formula; symmetry; theory; remark; density of states N(E) averaged over approximately E_F ± 0.2 eV [states/eV per atom]
VMoS2Se2; P3m1, trigonal; optB88-vdW; doubtful: the average over energy may be far from the value at the Fermi level itself, and can even change the other way; 0.317